Simulation summary

Calculations on monoclinic In3AsTeSe2 (#8) with r2SCAN+rVV10 yield an electron mass parallel to the b-axis of 0.097 m_0, an electron effective mass perpendicular to the ab plane of 0.12 m_0 and an electron effective mass along [100] of 0.15 m_0.
Calculations on Cs(NH3)2Cl (C2/c) with r2SCAN+rVV10 yield an electron mass parallel to the b-axis of 0.47 m_0, an electron effective mass m_e* at 12° to [101] of 0.50 m_0 and an electron effective mass m_e* at 8° to [10−1] of 0.52 m_0.
Calculations on orthorhombic PbGdCuS3 (#63) with r2SCAN meta-GGA yield an electron effective mass along [100] of 0.71 m_0, an electron mass parallel to the b-axis of 0.81 m_0 and an electron effective mass along [001] of 3.8 m_0.
With r2SCAN meta-GGA, we obtain for LiHgZn2F8 (Cmmm) an electron effective mass along [100] of 10 m_0 and an electron effective mass along [001] of 17 m_0.
With r2SCAN+U+rVV10, we obtain for monoclinic Mg2NiBr6 (#12) an electron mass parallel to the b-axis of 1.9 m_0 and an electron effective mass m_e* at 7° to [101] of 38 m_0.
Calculations on monoclinic CoMo2Sb2O10 (#15) with r2SCAN+U yield an electron effective mass along [001] of 1.7 m_0 and an electron mass parallel to the b-axis of 3.7 m_0.
Calculations on orthorhombic Rb2Pd3Se4 (#69) with r2SCAN+rVV10 yield an electron effective mass along [100] of 0.51 m_0, an electron effective mass along [001] of 0.75 m_0 and an electron mass parallel to the b-axis of 1.6 m_0.
Calculations on SrSnO3 (R-3c) with r2SCAN meta-GGA yield a m_n* parallel to the (001) plane of 0.37 m_0 and an electron effective mass along [001] of 0.31 m_0.
Calculations on InSbO4 (P21/c) with r2SCAN meta-GGA yield an electron effective mass m_e* at 28° from the (001) normal of 0.21 m_0, a m_e* (28° from [100]) of 0.26 m_0 and an electron mass parallel to the b-axis of 0.27 m_0.
Calculations on monoclinic RbPuVS4 (#11) with r2SCAN+rVV10 yield a m_e* at 6° from the (100) plane normal of 3.6 m_0, an electron mass parallel to the b-axis of 3.9 m_0 and an effective mass of electrons at an angle of 6° to the crystallographic c axis of 16 m_0.
Calculations on Rb2CuCoF6 (Cmmm) with r2SCAN+U yield an electron effective mass along [100] of 3.3 m_0 and an electron effective mass along [001] of 6.8 m_0.
With r2SCAN+rVV10, we obtain for trigonal Tl6TeS2 (#157) a m_n* parallel to the (001) plane of 0.77 m_0 and an electron effective mass along [001] of 0.51 m_0.